Calculations on Co(0001) with Cr in a quarter of its top layer with RPBE (remark: the added element's arrangement is assumed) yield a d-band center ε_d (top-layer Co, vs. E_F) of -1.42 eV and a d-band center ε_d (top-layer Cr, vs. E_F) of -0.15 eV.